First-principles data

rSCAN gives Zr3Sn (space group Pm-3m, No. 221) a density of states within about 0.2 eV of the Fermi level of 1.107 states/eV per atom and a mean Fermi velocity of 3.077 10⁵ m/s.
DFT-r2SCAN gives Sn3PbGe2Si2 (space group C2, No. 5) a mean distance from Sn to its 4 nearest neighbours of 2.723 Å and a mean distance from Pb to its 4 nearest neighbours of 2.804 Å.
DFT-r2SCAN gives CaLa2Te3 (space group P-3m1, No. 164) ([0001], [1-100] shear strain component = +3.6%) a lowest optical phonon at the zone centre (negative if imaginary) of 68.24 cm⁻¹.
SevenNet-l3i5+D3(BJ) (machine-learned potential) gives NbRhPb (space group F-43m) a longitudinal speed of sound in a polycrystal of 3.675 km/s, a transverse speed of sound in a polycrystal of 0.914 km/s and an elastic Debye temperature of 114.1 K.